First-principles data

zinc-blende aluminum antimonide, tellurium at the antimony position (Te$_{\mathrm{Sb}}$), charge state +1, free-carrier scattering neglected, defect concentration 1 × 10²⁰ cm⁻³ by PBEsol (partly with r2SCAN force constants) + T-matrix and Boltzmann transport (remark: the same calculation in r2SCAN missed its lab check on dopants that give free carriers; the defect's scattering is probably a little low) => phonon thermal conductivity at 200 K 60.6 W/mK, phonon thermal conductivity at 400 K 26.5 W/mK, phonon thermal conductivity at 600 K 16.1 W/mK
zinc-blende GaAs (F-43m), interstitial Na, charge +1, no free-carrier scattering, 1e20 defects/cm³ by r2SCAN + T-matrix and Boltzmann transport (remark: this method missed its lab check on dopants that give free carriers; the defect's scattering is probably a little low) => phonon thermal conductivity at 200 K 47.1 W/mK, phonon thermal conductivity at 400 K 24.2 W/mK, phonon thermal conductivity at 600 K 16.2 W/mK
diamond-cubic Ge (Fd-3m), N on Ge's site, charge -1, no free-carrier scattering, 1e20 defects/cm³ by HSE06 (partly with r2SCAN force constants) + T-matrix and Boltzmann transport (remark: the same calculation in r2SCAN missed its lab check on dopants that give free carriers; from a small supercell, whose images affect the defect strongly; the force constants are rough) => phonon thermal conductivity at 200 K 63.6 W/mK, phonon thermal conductivity at 400 K 35.5 W/mK, phonon thermal conductivity at 600 K 24.7 W/mK
diamond cubic silicon, lithium substitutional (Li$_{\mathrm{Si}}$), charge state -1, 2 unpaired electrons, free-carrier scattering neglected, defect concentration 1 × 10²⁰ cm⁻³ by r2SCAN + T-matrix and Boltzmann transport (remark: this method missed its lab check on dopants that give free carriers; leaves out scattering by the defect's spin or reorientation; rough, as its electronic state depends on the k-points; rough, as an atom is too loosely held to be harmonic) => phonon thermal conductivity at 200 K 55.4 W/mK, phonon thermal conductivity at 400 K 37.4 W/mK, phonon thermal conductivity at 600 K 29.0 W/mK